Simulation summary

| Crystal | Theory | Remark | E_m of the substitutional Mg–Cu vacancy pair along [001] [eV] | E_m of the substitutional Mg–Cu vacancy pair along [1-40] [eV] |
|---|---|---|---|---|
| Mg diffusion along the Σ17 (410)[001] symmetric tilt grain boundary in fcc Cu | RPBE | the same calculation in r2SCAN missed its lab check | 1.11 | 1.53 |